Ru5Pt4 in I4/mmm, (001) surface, 5.7 Å film / PBEsol / density of states within about 0.2 eV of the Fermi level: 1.185 states/eV per atom
NbCoB2 (010) in Pnma, 6.3 Å slab / r2SCAN+rVV10 / density of states within about 0.2 eV of the Fermi level: 0.552 states/eV per atom
Fe3Pt2Ni5 (110) in P4/mmm, 5.5 Å slab / PBEsol / density of states within about 0.2 eV of the Fermi level: 1.260 states/eV per atom / spin polarisation near the Fermi level: -51.60 % / largest spin moment on one atom: 3.028 μB
Ca2LaZn2Ga2 in R-3m / vdW-DF-cx / density of states within about 0.2 eV of the Fermi level: 0.508 states/eV per atom